Computed values

Q: What does DFT (r2SCAN) give for CoPt₂Ni₃Si₆ [P4mm] (biaxially strained by +1% in the (001) plane, cell otherwise fixed)?
A: The density of states within about 0.4 eV of the Fermi level is 0.256 states/eV per atom.

Q: What does TPSS give for CrMoN2 [P3m1] (-2% uniaxial strain along [1-100])?
A: The density of states within about 0.4 eV of the Fermi level is 0.525 states/eV per atom, the energy relative to the unstrained cell is 5.325 meV/atom and the uniaxial stress, positive in tension is -9.579 GPa.

Q: What does r2SCAN+rVV10 give for CrTiCN [Cm] (biaxially strained by +1.5% in the (001) plane, cell otherwise fixed)?
A: The density of states within about 0.4 eV of the Fermi level is 0.147 states/eV per atom and the largest spin moment on one atom is 2.360 μB.

Task: estimate the DFT (PBEsol) result for NbTi₅O₁₂ [C2/m] (-2.4% biaxial strain parallel to (001)) (remark: doubtful: the average over energy may be far from the value at the Fermi level itself, and can even change the other way).
Answer: density of states within about 0.4 eV of the Fermi level 0.275 states/eV per atom

Task: estimate the DFT (PBEsol) result for ordered Hf₀.₂₅Zr₀.₇₅Se₂ [R3̄m].
Answer: density of states within about 0.4 eV of the Fermi level 0.382 states/eV per atom

Task: estimate the WC result for CoCu [Imma].
Answer: density of states within about 0.4 eV of the Fermi level 0.980 states/eV per atom, spin polarisation near the Fermi level -66.35 % and largest spin moment on one atom 1.676 μB

Q: What does revPBE give for Sn2SiGeSe8 [P-1] (at 1 GPa)?
A: The density of states within about 0.4 eV of the Fermi level is 0.247 states/eV per atom.

Task: estimate the MS2 result for MnB₄ [Pnnm] (without spin polarization).
Answer: density of states within about 0.4 eV of the Fermi level 0.310 states/eV per atom

Task: estimate the DFT (PBE) result for IrPtO₄ [Pmmm].
Answer: density of states within about 0.4 eV of the Fermi level 0.514 states/eV per atom

Task: estimate the DFT (PBE) result for CsFe2Se3 [Cmcm] (remark: not the ground state; doubtful).
Answer: density of states within about 0.4 eV of the Fermi level 0.670 states/eV per atom

Q: What does DFT (PBE) give for Mn₃NiN [P4̄m2]?
A: The density of states within about 0.4 eV of the Fermi level is 0.821 states/eV per atom and the largest spin moment on one atom is 2.769 μB.

Q: What does DFT (r2SCAN) give for YAl₂B₃N₆ [P6̄m2]?
A: The density of states within about 0.4 eV of the Fermi level is 0.171 states/eV per atom.

Q: What does DFT (r2SCAN) give for ordered MoSi₀.₅Ge₁.₅ [Pm]?
A: The density of states within about 0.4 eV of the Fermi level is 0.114 states/eV per atom.

Task: estimate the DFT (PBE) result for Ga₄Al₂N₅P [P3m1] (-1.2% biaxial strain parallel to (0001)).
Answer: density of states within about 0.4 eV of the Fermi level 0.067 states/eV per atom, energy relative to the unstrained cell 3.954 meV/atom and mean in-plane stress, positive in tension -4.115 GPa

Q: What does DFT (PBEsol) give for HfCo₆Ge₆ [P6/mmm]?
A: The density of states within about 0.4 eV of the Fermi level is 0.757 states/eV per atom.

Q: What does DFT (PBEsol) give for Pt₄Ni₄Ge₃V₅ [Pm]?
A: The density of states within about 0.4 eV of the Fermi level is 0.941 states/eV per atom, the spin polarisation near the Fermi level is 2.84 % and the largest spin moment on one atom is 0.337 μB.